cobalt metal [Fm-3m], [011]-oriented step edge on the (100) face, vicinal model: unreconstructed (11 -1 1), single-height steps, terrace width = 13.5 Å
functional: DFT-PBEsol
remark: the same calculation in r2SCAN+rVV10 missed its lab check
E<sub>step</sub> per period along the step: 213 meV
ledge energy per unit length: 86.9 meV/Å

elemental rhodium [Fm-3m], [001]-oriented step edge on the (110) face, vicinal model: unreconstructed (320), single-height steps, terrace width = 6.7 Å
functional: r2SCAN+rVV10 on rescaled PBEsol geometries
remark: this method missed its lab check; run without spin, though a magnetic state lies lower
E<sub>step</sub> per period along the step: 292 meV
ledge energy per unit length: 76.9 meV/Å

tungsten silicide, [1-11]-oriented step edge on the (110) face, C11b-type, (4 3 -1) vicinal surface, terrace width 13.7 Å, unreconstructed one-layer-high step, edge termination most stable in PBEsol at mid-range μ, lowest-coordinated Si with CN = 5, stoichiometric step
functional: r2SCAN+rVV10 on rescaled PBEsol geometries
remark: this method missed its lab check
E<sub>step</sub> per period along the step: 402 meV
ledge energy per unit length: 89.1 meV/Å